Computed values

In experiments on Al2O3 (R-3c), the band gap is 8.8 eV (α, 300 K). HSE06 predicts that corundum (aluminium oxide) has a calculated E$_{g}$ (direct) of 8.10 eV. HSE06 gives GeRbS$_{3}$Tl$_{2}$ (C2/m) a calculated E$_{g}$ (direct) of 2.43 eV.